Calculations on an O atom (bonded to 1 Ga and 2 Zn at 1.83 to 1.98 Å) in amorphous InGaZnO4 (cooled at 3 K/ps) (defect-free, quenched sample 8) with LAK on r2SCAN geometries (remark: such values missed their lab check; a learned potential made the glass) yield a ¹⁷O C_Q of 5.24 MHz. Calculations on a vacancy of P in zinc-blende InP (space group F-43m) (charge +3) with r²SCAN yield an average net Bader charge of 4 indium atoms at a distance of 3.1 Å from the defect centre of 0.76 e and an average net Bader charge of 12 phosphorus atoms at a distance of 4.2 Å from the defect centre of -0.80 e. Calculations on the gas-phase dissociative electron attachment e⁻ + Si(NHtBu) → Si + NHtBu⁻ with r2SCAN-D4//ωB97X-D3(BJ) (remark: not checked against measurements) yield a minimum energy thermochemically required for the reaction at 0 K of 3.44 eV. With ωB97M-V//r2SCAN+rVV10, we obtain for the reaction Hf(NMe2)* + 3 F* → Hf vacancy + HfF3(NMe2)(g) at a top Hf atom (originally bonded to 6 F) on HfF4 (100) surface (1.52 nm² surface cell) (remark: not checked against measurements) an E_des(etch product) of 4.09 eV. Calculations on the reaction Mo(NtBu)2(NMe2)2 → Mo(NtBu)2(NMe2)* + NMe2* (Mo(NtBu)2(NMe2)2 = bis(tert-butylimido)bis(dimethylamido)molybdenum) on amorphous WO3 with 4.1 OH/nm² (model of the native oxide on W) (1.46 nm² supercell) with r2SCAN+rVV10 (remark: one patch of a glass that a learned potential made) yield a d(Mo–O) of the new bond in the product of 1.96 Å and a d(N–W) of the new bond in the product of 1.96 Å. With r2SCAN+rVV10//rev-vdW-DF2, we obtain for the reaction H2* → 2 H* on Ir(111) precovered with 3.1 acac per nm² (1.61 nm² cell, acac: acetylacetonate) (remark: the same calculation in rev-vdW-DF2 missed its lab check on clean surfaces' barriers; the layer has a lower arrangement that the search missed; the search may have missed a lower arrangement of the layer; no saddle, as the path falls straight to the products; the top lies below the separated reactants or products) a maximum energy along the proposed reaction path, relative to the gas-phase reactant of -0.34 eV. With one-shot HSE06 on r2SCAN+rVV10 orbitals and geometries, we obtain for an unsupported 6-cation-layer (001) slab cleaved from ferroelectric o-ZrO2 (Pca21) (polar axis ∥ c, 1×2 cell (53 Å²), OH⁻ adsorption on the (+) face and H⁺ adsorption on the (−) face, 2 each per cell) (remark: not checked against measurements) a surface energy σ (mean of both faces, relative to the crystal and free H2O at 0 K) of 1.09 J/m², a ΔE vs. bulk m-phase (P21/c) and free H2O at 0 K of 363.9 meV per cation and a bulk energy difference ΔE, parent phase minus monoclinic (P21/c) phase of 62.4 meV per cation. With DD-PBE0, we obtain for interstitial H in amorphous Ga-Zn oxide (Ga:Zn = 5:1) (remark: a learned potential made the glass; the activation energy is too high, to judge by measurements) a sample-to-sample standard deviation of the long-range migration barrier out of the deepest site, charge state +1 of 0.31 eV. With LC-ωPBE-D3(BJ)/SMD//B3LYP-D4, we obtain for the aqueous Si(OH)F2-H + HF2⁻ reaction (Si-H bond broken) (3 added explicit waters, c(etchant) = 1 mol/L, along the associative path) (remark: this method missed its lab check; the change with temperature is unreliable) a log10 k (Eyring, per bond, k in s⁻¹, 80 °C, 1 M etchant) of 4.3. Calculations on the reaction SiH4 → SiH3* + H* (opening one of the surface's Si-Si bonds) on dimerized Si(100)-(2×1) surface saturated with one Cl atom per dimer atom (1.18 nm² supercell) with optB88-vdW//r2SCAN+rVV10 (remark: not checked against measurements) yield an energy of the adsorbed products relative to the separated reactants of 0.49 eV. Calculations on dissociative electron ionisation of an isolated SiH(OH)3 molecule giving neutral Si(OH)3, H⁺ and 2 outgoing electrons with CCSD(T)//ωB97X-D3(BJ) (remark: not checked against measurements) yield a minimum energy thermochemically required for the reaction at 0 K of 17.75 eV. Calculations on a loss peak (mostly the O-H stretch of weakly hydrogen-bonded OH bonded to Si; the lower in wavenumber of 2 such) in the infrared difference spectrum (after less before, reacting groups only, field normal to the surface, 20 cm-1 line width) of the step Hf-O-H* + ZrCl4 → Hf-O-ZrCl3* + HCl (earlier: HfCl4 binds at O-H and loses Cl as HCl, then H2O replaces the grafted group's Cl with OH, releasing HCl (three times)) on hydroxylated (101) face of α-cristobalite SiO2 with 4.9 OH nm⁻² present as single silanols (cell area 1.6 nm²) with r2SCAN+rVV10 (remark: such values missed their lab check in r2SCAN+rVV10; the product may have lower forms) yield a harmonic normal-mode frequency of 3671 cm⁻¹.